compound	case	functional	B–N_LG distance (LG: leaving group) [Å]
the first intermediate in the aqueous cleavage of the B-N bond of B(NH2)(OH)-NHB(NH2)2 (a cluster model of boron nitride) by water	3 further explicit waters, in pure water, associative path; at this point: adduct	B3LYP-D4/C-PCM	1.492